First-principles data

Compound & Space group & Case & experiment & Functional & Remark & Total magnetic moment per atom [Bohr magnetons per atom] \\
\hline
ScBiFe2O6 & R3 & -1.5% biaxial strain in the (0001) plane & - & DFT-LDA & - & 0.6 \\
Cu₂Fe₄V₆O₁₇ (copper iron vanadium oxide) & Cm & - & - & PBE+U & - & 0.8 \\
Cu3Fe & Fm-3m & - & - & AM05 & - & 0.7 \\
Nb₂TiVO₈ (niobium titanium vanadium oxide) & Cm & (001) plane strained biaxially by -2.4% & - & DFT (PBE) & - & 0.2 \\
NbVO₄ (niobium vanadium oxide) & I4₁md & fixed TiVO₄ cell & - & revPBE & - & 0.3 \\
NiBi₂SnO₆ (nickel bismuth tin oxide) & R3 & - & - & PBE+U & - & 0.2 \\
TiNb₃Co₈ intermetallic & P4̄m2 & (001) plane strained biaxially by -1% & - & DFT (PBE) & doubtful & 0.2 \\
Cu₃Fe₂VO₆ (copper iron vanadium oxide) & P3̄m1 & - & - & PBE+U & - & 0.0 \\
bcc Fe & Im-3m & -2.4% uniaxial strain along [001] & unstrained Fe (Im-3m): saturation moment per atom = 2.22 μB (from saturation magnetisation) & DFT (PBE) & - & 2.1 \\
NbV₂MoS₆ (niobium vanadium molybdenum sulfide) & R3 & (0001) plane strained biaxially by +1.5% & - & DFT (PBEsol) & - & 0.1 \\
PdV₂O₄ (palladium vanadium oxide) & Imma & - & - & r2SCAN meta-GGA & - & 0.5 \\
CoAgSnSb (cobalt silver tin antimonide) & Pmn2₁ & - & - & r2SCAN meta-GGA & - & 0.3 \\